[r2SCAN+rVV10] Ni₂PtW (I-4m2, No. 119): N(E) within ~0.2 eV of EF = 0.615 states/eV per atom, mean Fermi speed = 3.350 10⁵ m/s
[PBEsol] Ru3Co2Al5 (P2/m): calculated energy band gap = 0.00 eV
[HSE06] InRhRuTi (F-43m, No. 216): calculated energy band gap = 0.00 eV
[PET-MAD-S 1.6 (machine-learned potential)] Ba4Mg4Cu3Ag (I4mm): V/N = 30.1 Å³/atom
[TASK] Cd₆S₅Se (P-62m, No. 189) (remark: doubtful): reciprocal of the direction-averaged inverse hole effective mass = 0.520 m_0
[PBEsol+DMFT] Cr₄GaPdS₈ (F-43m, No. 216): largest long-lived d-shell local moment in the paramagnetic state = 3.085 Bohr magnetons, maximum equal-time d-shell moment = 3.322 Bohr magnetons
[PBEsol] L12 CrPd3 (Pm-3m), +2.25% shear strain between [110] and [001] (remark: not the ground state): softest optical mode frequency at q = 0 (negative if unstable) = 145.6 cm-1
[r2SCAN] PtRuSc₂ (P4/mmm, No. 123): bulk elastic modulus = 155 GPa
[PBEsol+DMFT] ReS₃TeV (P3m1, No. 156), lattice fixed to that of MoReS₃Te: calculated energy band gap = 0.00 eV
[r2SCAN] AlN₃ScY (P3m1, No. 156), [1-100] axis strained uniaxially by -1.6% (remark: without LO-TO splitting): maximum zone-center phonon frequency (no LO-TO splitting) = 688 cm-1
[PBEsol] CTaV (R3m, No. 160): softest optical mode frequency at q = 0 (negative if unstable) = 206.3 cm-1
[r2SCAN] AlAsB₂GaP₃ (Pm, No. 6): V/N = 16.5 Å³/atom